Formula	Symmetry	Case	Method	Remark	Result
Ti3Nb2Ru6Al	No. 25	-	DFT-r2SCAN	doubtful: the average over energy may be far from the value at the Fermi level itself, and can even change the other way	N(E) within ~0.4 eV of EF 0.449 states/eV per atom
YPtSi	No. 62	neutral platinum-on-silicon antisite (Pt_Si), 24-atom cell	TPSS	-	N(E) within ~0.4 eV of EF 0.482 states/eV per atom
La3In5	No. 63	gallium incorporated on the indium sublattice (Ga_In) (site 2 of 3), 10% Ga	DFT-PBEsol	-	N(E) within ~0.4 eV of EF 0.767 states/eV per atom
PtCuAl6	Pmmm	Si substituting for Al (site 1 of 3), 1 in 24	DFT-r2SCAN	-	N(E) within ~0.4 eV of EF 0.319 states/eV per atom
Ti5Ta5Si6	No. 38	neutral titanium-on-tantalum antisite (Ti_Ta) (next to 5 Si, 6 Ta and 4 Ti), 32-atom cell	DFT-r2SCAN	-	N(E) within ~0.4 eV of EF 0.687 states/eV per atom
Pd6CuIn5	No. 12	neutral indium vacancy defect (Vac_In) (site 1 of 3), 24-atom cell	DFT-HSE06	-	N(E) within ~0.4 eV of EF 0.293 states/eV per atom
YLuAu6	Pmm2	-	WC	-	N(E) within ~0.4 eV of EF 0.353 states/eV per atom; energy of mixing ΔE_mix (reference states: YAu3 and LuAu3, both in space group Pmmn) 1.135 meV atom⁻¹
PtNi3Si2	P4mm	Al substituting for Si (next to 5 Ni and 4 Pt), 1 in 8	DFT-HSE06	-	N(E) within ~0.4 eV of EF 0.106 states/eV per atom
CaCu2O3	Pmmn	Co substituting for Ca, 1 in 8	r2SCAN+rVV10	-	N(E) within ~0.4 eV of EF 0.184 states/eV per atom; spin polarisation of the electronic states near the Fermi level -10.13 %; largest local magnetic moment (spin contribution) 2.579 Bohr magnetons
Zr3S2Te4	No. 156	selenium incorporated on the sulfur sublattice (Se_S) (site 1 of 2), 12.5% Se	DFT (LDA)	doubtful	N(E) within ~0.4 eV of EF 0.307 states/eV per atom
Ni4AgCu4Sn3	No. 8	-	DFT-r2SCAN	-	N(E) within ~0.4 eV of EF 0.473 states/eV per atom
Ta4Nb2V	P21/m	-	DFT-r2SCAN	-	N(E) within ~0.4 eV of EF 1.321 states/eV per atom
ScTiCu4Al2	No. 123	neutral copper-on-aluminum antisite (Cu_Al) (8-fold site), 32-atom cell	OFR2	-	N(E) within ~0.4 eV of EF 0.372 states/eV per atom
Hf4Ta2Al3C3	No. 15	neutral hafnium vacancy defect (Vac_Hf) (site 1 of 2), 24-atom cell	HISS	-	N(E) within ~0.4 eV of EF 0.316 states/eV per atom
Sr3Sn4Sb	No. 140	-	DFT-PBEsol	-	N(E) within ~0.4 eV of EF 0.488 states/eV per atom
rock-salt HfN	Fm-3m	Au substituting for Hf, 1 in 27	r2SCAN+SOC	-	N(E) within ~0.4 eV of EF 0.260 states/eV per atom
NiZn5	No. 38	-	mBEEF	-	N(E) within ~0.4 eV of EF 0.301 states/eV per atom
FeCo2Ga	No. 123	neutral iron vacancy defect (Vac_Fe), 32-atom cell	DFT-PBEsol	-	N(E) within ~0.4 eV of EF 0.689 states/eV per atom; spin polarisation of the electronic states near the Fermi level -9.79 %; M_tot per cell 32.7 Bohr magnetons; largest local magnetic moment (spin contribution) 2.756 Bohr magnetons
ordered WGe0.2Si1.8	No. 107	titanium incorporated on the tungsten sublattice (Ti_W) (site 3 of 5), 10% Ti	LAK	-	N(E) within ~0.4 eV of EF 0.179 states/eV per atom
TiPt2S2Se4	No. 164	chlorine incorporated on the selenium sublattice (Cl_Se) (site 1 of 2), 1 in 16	optB88-vdW	-	N(E) within ~0.4 eV of EF 0.413 states/eV per atom
Si4C3Ge	No. 31	arsenic incorporated on the carbon sublattice (As_C) (site 1 of 3), 1 in 12	DFT-PBEsol	-	N(E) within ~0.4 eV of EF 0.187 states/eV per atom
Ta2W3Al6	Amm2	-	vdW-DF-cx	-	N(E) within ~0.4 eV of EF 0.474 states/eV per atom
Y8As3Te4Se	No. 166	neutral native tellurium interstitial (Te_i), 32-atom cell	HISS	-	N(E) within ~0.4 eV of EF 0.267 states/eV per atom
Ca2Zn7In	C222	Cu substituting for Zn (site 3 of 5), 1 in 21	r2SCAN+D3(BJ)	-	N(E) within ~0.4 eV of EF 0.406 states/eV per atom
ZnPbTi4N2	No. 187	neutral nitrogen vacancy defect (Vac_N), 32-atom cell	optB88-vdW	-	N(E) within ~0.4 eV of EF 0.667 states/eV per atom
MnRhAs	No. 186	neutral manganese-on-rhodium antisite (Mn_Rh), 36-atom cell	DFT-PBEsol	doubtful	N(E) within ~0.4 eV of EF 0.549 states/eV per atom; spin polarisation of the electronic states near the Fermi level -5.18 %; M_tot per cell 39.18 Bohr magnetons; largest local magnetic moment (spin contribution) 3.462 Bohr magnetons
CaCu6O8	Fm-3m	-	DFT-r2SCAN	-	N(E) within ~0.4 eV of EF 0.448 states/eV per atom
ZrWMo2S8	No. 156	-	DFT-HSE06	-	N(E) within ~0.4 eV of EF 0.106 states/eV per atom
Mn6GaGe	P-6m2	Fe substituting for Mn (site 2 of 2), 1 in 18	DFT-r2SCAN	doubtful: the cells may be in different spin or electronic states, so their differences needn't come from the stated change	N(E) within ~0.4 eV of EF 0.558 states/eV per atom; spin polarisation of the electronic states near the Fermi level 24.12 %; M_tot per cell 41.05 Bohr magnetons; largest local magnetic moment (spin contribution) 3.412 Bohr magnetons
Y3Pd2	No. 148	scandium incorporated on the yttrium sublattice (Sc_Y) (10-fold site), 1 in 18	DFT-HSE06	-	N(E) within ~0.4 eV of EF 0.800 states/eV per atom
Sr2Ag4GaSn3	No. 21	sodium incorporated on the strontium sublattice (Na_Sr), 1 in 6	BEEF-vdW	-	N(E) within ~0.4 eV of EF 0.515 states/eV per atom
A15 Nb3Ir	-	germanium incorporated on the niobium sublattice (Ge_Nb), 1 in 24	DFT-PBEsol	-	N(E) within ~0.4 eV of EF 0.739 states/eV per atom